Crystal & Symmetry & Method & Remark & Mixing energy relative to Nb$_{5}$Mn and Nb$_{5}$Re in the P4/mmm structure [meV atom⁻¹] \\
\hline
ReMnNb$_{10}$ & I4/mmm, tetragonal & WC & doubtful: it includes the strain energy of another functional's geometry & 3.584 \\